[PBEsol] CaCo2P2, (100) film, about 8 Å thick (on the ordered crystal's own axes): work function = 3.93 eV
[PBEsol] hexagonal Ti4AlSiC2 (P-6m2), (11-20) surface, 7.6 Å slab: work function = 3.35 eV
[r²SCAN] Sc8RuCu2 (C2/m), (110) surface, 8.9 Å film: work function = 3.17 eV
[PBEsol] Na5GaGe2 (P21/m), (100) surface, 11.1 Å film: work function = 2.52 eV
[PBEsol] hexagonal ScPd2Sn (P6_3/mmc), (10-10) surface, 11.6 Å slab: work function = 3.90 eV
[r²SCAN] BaAgCuSb2, (100) surface slab, about 7 Å thick, orientation given in the ordered crystal's axes, with lithium in place of the outermost copper: work function = 3.80 eV
[r²SCAN] orthorhombic Ti3PN (Cmcm), (110) surface, 6.0 Å slab: work function = 3.55 eV
[r²SCAN] hexagonal Ti4AuZnC2 (P-6m2), (11-20) surface, 4.5 Å slab: work function = 3.53 eV
[r²SCAN+SOC] monoclinic Ti2Ta2C3 (C2/m), (001) surface, 5.2 Å slab: work function = 3.33 eV
[TASK] TaRhGe (Pnma), (010) surface, 7.7 Å film: work function = 4.36 eV
[r²SCAN] ScRu2Bi, (110) surface slab, thickness ~9 Å, Cu replacing the outermost Ru atoms: work function = 4.05 eV
[MS-PBEl] orthorhombic TaWS4 (Pmmn), 2D form, 3 ML: work function = 5.87 eV